Calculated properties

crystal	symmetry	case	functional	remark	local spin population from Voronoi analysis [electrons]
diamond cubic silicon	-	Ga on a lattice site neighboring In on a lattice site, charge -1, spin 1/2, about C3v symmetry, nucleus: Si with 4 Si at 2.34 to 2.36 Å, 6.19 Å from the atom with the most spin, mean of 3 alike	DD-PBE0 on HSE06 geometries	-	0.025
α-quartz silica	-	O-site vacancy, charge -1, spin 1/2, about C1 symmetry, nucleus: Si with 3 O at 1.66 to 1.70 Å and 1 Si at 2.43 Å, 2.43 Å from the atom with the most spin	DD-PBE0 on HSE06 geometries	a lower, rearranged state exists	0.294
β-silicon nitride	P6₃/m	C dopant on a Si site neighboring an O dopant on a N site, charge -2, spin 1/2, on the N site with 3 Si at a mean 1.74 Å, about C1 symmetry, nucleus: Si with 4 N at 1.71 to 1.74 Å, 2.51 Å from the atom with the most spin	PBEsol on HSE06 geometries	-	0.025
ordered Hf₀.₅Zr₀.₅O₂	Pc	C dopant on an O site neighboring an O-site vacancy, polar orthorhombic phase, Hf and Zr in alternate (001) planes, charge +1, spin 1/2, on the O site with 2 Hf and 2 Zr at a mean 2.19 Å and the O site with 2 Hf and 2 Zr at a mean 2.19 Å, about C1 symmetry, nucleus: Hf with 5 O at 2.04 to 2.20 Å and 1 C at 2.19 Å, 2.19 Å from the atom with the most spin	DD-PBE0 on HSE06 geometries	this charge is never the stable one	0.007
4H-silicon carbide	-	Mg dopant on a Si site, 4H polytype, charge +1, spin 3/2, on the quasi-cubic site of Si, about C3v symmetry, nucleus: Si with 4 C at 1.86 to 1.88 Å, 1.86 Å from the atom with the most spin, mean of 6 alike	DD-PBE0 on HSE06 geometries	-	0.004
monoclinic hafnia	P2₁/c	Si dopant on a Hf site neighboring a Hf-site vacancy, charge -3, spin 1/2, about C1 symmetry, nucleus: Hf with 7 O at 2.03 to 2.23 Å, 2.11 Å from the atom with the most spin	DD-PBE0 on HSE06 geometries	-	-0.014